* low-density amorphous InGaZnO4 (5.24 g/cm³), O atom (bonded to 1 In and 2 Ga; 3.63 Å from the defect) at interstitial H (charge -1; as a hydroxyl; nearest metals Ga at 2.5 Å, In at 2.6 Å, Zn at 2.8 Å, In at 3.0 Å and In at 3.1 Å): HSE06 on r2SCAN geometries (remark: such values missed their lab check; a learned potential made the glass; metals trap two of the electrons, and in HSE06 such forms are almost never as stable as charge +1) quadrupole coupling C_Q of ¹⁷O 5.53 MHz
* Ti(NMe2)4 adsorbed on bare Si(100), with buckled dimers (p(2×2)), molecular adsorption, coverage 0.85 nm⁻²: r2SCAN+rVV10 (remark: this method missed its lab check; partly dissociated, with a bond stretched by over 18%) adsorption energy (negative if bound) -3.58 eV